With r²SCAN molecular dynamics, we obtain for the recoil ejection of HfCl4 from the surface of rearranged form of bare monoclinic HfO2(001), then modified (O replaced by 2 Cl: 5.7 per nm²) (kick along the outward normal to the group HfCl4 as a whole with ligands that it shared with its neighbours, which has 1 Hf-O and 2 Cl-Hf bonds to the surface and whose Hf lies 1.98 Å below the highest atom, 1.06 nm² cell at 0 K, one trajectory after a recoil of 3.703 eV) (remark: may be off, as the trajectory didn't conserve energy well) a net spin moment inside the atomic spheres of the HfCl4 at 497.03 fs of 0.00 Bohr magnetons and a net spin moment inside the atomic spheres of the HfCl4 at 590.02 fs of 0.00 Bohr magnetons.